DFT results

According to DFT-PBEsol, Al1 As1 In1 P1 in Pmm2, No. 25 (+5.4% shear deformation between [100] and [010]) has a calculated Eg^dir of 0.699 eV. According to MACE-MPA-0 (machine-learned potential), Cd6 Mg2 S3 Se5 in Cm, No. 8 ((001)-plane biaxial strain: -1%) has a strain energy of 1.056 meV per atom and a mean biaxial stress (tension positive) of -0.608 GPa. According to PET-OMat-S+D3(BJ) (machine-learned potential), Rb2SnO2 in P212121 (-0.5% biaxial strain in the (001) plane) (remark: without LO-TO splitting) has a top zone-centre optical mode of 575 1/cm. At the DFT-PBEsol level, AgNO2 in Imm2 shows a min. optical phonon freq. at Γ (imag. as negative) of 48.08 1/cm. According to PET-OMat-S (machine-learned potential), tetragonal HfO2 ((110)-plane biaxial strain: +3%) has a strain energy of 21.91 meV per atom and a mean biaxial stress (tension positive) of 9.552 GPa. According to DFT-PBE, H1 I1 V1 in P6_3/mmc, No. 194 has a cell length a of 4.800 Å, a lattice constant c of 7.143 Å, a ρ_calc of 4.168 g/cm^3, an average nearest-neighbor distance ⟨dNN⟩ of 2.114 Å, a minimum distance from V to its nearest neighbors of 1.786 Å and a distance from vanadium to the furthest atom in its first coordination sphere of 1.786 Å. According to MACE-MPA-0 (machine-learned potential), TaNbN2 in P-3m1 has a cell volume per atom of 10.8 A^3/atom. According to DFT (r2SCAN), Nb1 O5 Ta1 in Pmc2_1, No. 26 ((001)-plane biaxial strain: -0.75%) has a cell length a of 3.531 Å, a unit-cell edge length b of 11.97 Å, a lattice constant c of 5.615 Å, a ρ_calc of 4.949 g/cm^3, an average nearest-neighbor distance ⟨dNN⟩ of 1.854 Å and a minimum distance from Ta to its nearest neighbors of 1.819 Å. At the DFT-PBEsol level, Ru3 Si3 V1 Zr2 in Amm2, No. 38 ((001)-plane biaxial strain: +1%) shows a calculated band-gap energy of 0.00 eV. According to DFT-PBEsol, Ta4Nb3C7 in R-3m (+1.5% biaxial strain in the (0001) plane) has a lattice strain Δd/d0 of the (0001) planes of -1.094 %. At the MACE-MPA-0 (machine-learned potential) level, Na2 O3 Ti1 in Immm, No. 71 shows a compression modulus of 113 GPa. According to PBE+U, Mg1 O4 Se1 in Cmcm, No. 63 has a cell volume per atom of 12.8 A^3/atom.